First-principles data

| Formula | Symmetry | Case | Method | Remark | Result |
|---|---|---|---|---|---|
| SrHfS3 | I4/mcm | - | DD-RSH-CAM | - | calculated band gap 2.05 eV |
| W3ReS8 | No. 187 | +1.5% biaxial strain in (0001), no Poisson relaxation | r²SCAN+D3(BJ) | - | mean distance to the closest neighbouring atom 2.409 Å; shortest S–neighbor distance in the first coordination shell 2.380 Å; distance from sulfur to the furthest atom in its first coordination sphere 2.419 Å |
| Fe2Co3 | P3m1 | -1% uniaxial strain along [0001] | DFT (PBEsol) | doubtful | net magnetization 1.90 μB/atom |
| Ca3Sn2GeF18 | No. 155 | cell parameters taken from Sr3Sn2GeF18 | HSE06 hybrid DFT | - | calculated minimum direct energy gap 7.511 eV; median of the optical transition energies 15.75 eV |